Simulation summary

[r2SCAN on r2SCAN+rVV10 geometries] amorphous SiO2, reaction Si-O + NH3 → Si-NH2 + H-O of one molecule with one Si-O bond, at the bond with the lowest transition state found (remark: barely checked against measurements; a learned potential made the glass; probably about 0.2 eV too low, to judge by coupled cluster on molecules): activation energy Ea from the lowest-energy pre-reaction state at the bond = 0.53 eV
[HSE06-D3(BJ)//r2SCAN+rVV10 with a CCSD(T) cluster correction] H-covered Si(001)-2×1, reaction Ga(CH3)3(g) + H* → Ga(CH3)2* + CH4(g) (exchange with a surface group; the two bonds swap partners) at a surface Si atom, 2.36 nm² cell (remark: not checked against measurements): energy barrier relative to the adsorbed reactants = 1.31 eV, transition-state energy relative to the separated reactants = 0.80 eV, back-reaction barrier from the surface-bound products = 1.94 eV, overall ΔE‡ including the desorption step (greatest rise from any state to any that follows it) = 1.31 eV